Computed values

SrCa$_{2}$Zn$_{3}$(110) (P4/mmm, no. 123), 7.8 Å thick layer
functional: vdW-DF3-opt2
remark: doubtful: it includes the strain energy of another functional's geometry
surface energy: 0.7 J m-2

Nb$_{7}$AlB$_{6}$ (C2, no. 5), mid pair
functional: r²SCAN
a-axis lattice constant: 12.01 Å
cell length b: 8.910 Å
lattice parameter c: 7.479 Å
minimum distance between the two aluminum atoms: 3.120 Å

BaNb$_{6}$AgO$_{9}$ (I2$_{1}$2$_{1}$2$_{1}$, no. 24), distant dopant pair
functional: r2SCAN+D3(BJ)
N(E) within ~0.4 eV of E$_{F}$: 0.324 states/eV per atom
pair association energy (negative favors association): 0.069 eV

TaNb$_{2}$Mo$_{3}$(110) (Amm2, no. 38), 7.8 Å thick layer
functional: r2SCAN+SOC
work function φ: 3.8 eV

monoclinic Li₃CeBi₂ (No. 12)
functional: TM
magnetization M: 0.2 μB/atom

LiBaP(11$\bar{2}$0) (P$\bar{6}$m2, no. 187), 8.7 Å thick layer
functional: r²SCAN
surface energy: 0.7 J m-2

Sr$_{3}$BSbO$_{3}$ (P6$_{3}$/mmc, no. 194), Sn on the Sb site, site fraction 1/6
functional: r2SCAN+D3(BJ)
total magnetization of the cell: 1 μ_B
largest single-site spin moment (m$_{max}$): 0.452 μ_B

ZnHfO3 (R-3)
functional: HSE
formation energy: -2.8 eV per atom

Al$_{5}$N$_{3}$As$_{2}$ (C2, no. 5)
functional: r²SCAN
atomic volume: 14 A^3/atom

Ta$_{5}$GaSi$_{2}$ (I4/mcm, no. 140), neutral Ga-site vacancy, supercell of 32 atoms
functional: optB88-vdW
N(E) within ~0.4 eV of E$_{F}$: 0.453 states/eV per atom

BaPdS$_{2}$(110) (Cmcm, no. 63), 17.0 Å thick layer
functional: SevenNet-0+D3(BJ) (machine-learned potential)
surface energy: 0.5 J m-2

Ti$_{3}$NbRu$_{4}$(110) (P4/mmm, no. 123), 10.8 Å thick layer
functional: GGA-PBEsol
work function φ: 4.6 eV

Mg$_{5}$PdIn (P4/mmm, no. 123), Ag on the In site, site fraction 1/4
functional: GGA-PBEsol
ΔE$_{sub}$: 0.2 eV

Ti$_{2}$Cu$_{3}$Al (P6$_{3}$/mmc, no. 194), neutral Al-site vacancy, supercell of 36 atoms
functional: SOGGA
remark: doubtful
total magnetization of the cell: 16.33 μ_B

Fe4Al3B2 (P4/mmm)
functional: r2SCAN+rVV10
N(E) within ~0.4 eV of E$_{F}$: 0.416 states/eV per atom

FeSn$_{2}$ (Fmmm, no. 69), Cd on the Sn site (site 2 of 2), site fraction 1/24
functional: r²SCAN
N(E) within ~0.4 eV of E$_{F}$: 0.391 states/eV per atom
total magnetization of the cell: 0.000 μ_B
largest single-site spin moment (m$_{max}$): 2.335 μ_B

V$_{2}$Pd$_{5}$(001) (C2/c, no. 15), 7.0 Å thick layer
functional: HSE
remark: doubtful
work function φ: 4.2 eV

Nb2Sn3 (Cmce), (010) surface, 10.1 Å film
functional: GGA-PBEsol
work function φ: 4.7 eV

Ti$_{2}$VC (P6$_{3}$/mmc, no. 194), neutral C-site vacancy, supercell size: 32 atoms, reference: pure elements
functional: r²SCAN
remark: doubtful: the cells may differ in a second way, such as a distortion that only some of them made, so their differences needn't come from the stated change
formation energy: 2.0 eV

ScFe$_{6}$Ge$_{6}$(10$\bar{1}$1) (P6/mmm, no. 191), 3.8 Å thick layer
functional: PBEsol+DMFT
remark: not the ground state
maximum PM-phase persistent d-shell moment: 2.093 μ_B
highest instantaneous on-site magnetic moment of the d electrons: 2.501 μ_B

MgLaGa$_{2}$Al(100) (I$\bar{4}$m2, no. 119), 6.5 Å thick layer
functional: r²SCAN
surface energy: 1.2 J m-2

La$_{3}$Fe$_{2}$N$_{3}$P$_{2}$(100) (I4/mmm, no. 139), 7.5 Å thick layer
functional: GGA-PBEsol
theoretical VBM–CBM gap: 0.0 eV

Mo2Si3C5 (Cm)
functional: GGA-PBEsol
N(E) within ~0.4 eV of E$_{F}$: 0.400 states/eV per atom

CdSn$_{2}$O$_{2}$Br$_{2}$ (C2/m, no. 12), free-standing 2D crystal, 1 monolayer
functional: SevenNet-l3i5 (machine-learned potential)
remark: doubtful: it includes the strain energy of another functional's geometry
formation energy: -1.1 eV per atom